Within r2SCAN meta-GGA, amorphous Al65B35 oxide (remark: a learned potential made the glass) is found to have a static dielectric constant of 6.785.
SiBNaOx glass (Si:B:Na = 50:25:25) was studied in r2SCAN+rVV10 (remark: a learned potential made the glass; the cells have voids), where its dielectric constant (electronic part) equals 2.17 and its static dielectric constant equals 5.11.
Within r2SCAN+rVV10, amorphous Si62Ca38 oxynitride with 22% N (remark: a learned potential made the glass) is found to have a specific heat capacity in the harmonic approximation at 500 K of 0.910 J g⁻¹ K⁻¹ and a specific heat capacity in the harmonic approximation at 600 K of 0.960 J g⁻¹ K⁻¹.
Co–Ga–B glass (73 at.% Co, 12 at.% Ga and 15 at.% B) was studied in r2SCAN meta-GGA (remark: a learned potential made the glass), where its mass density ρm equals 8.411 g/cm3, its CN_avg equals 12.05, its average nearest-neighbor bond length equals 2.444 Å and its energy of formation ΔEf equals 0.029 eV/atom.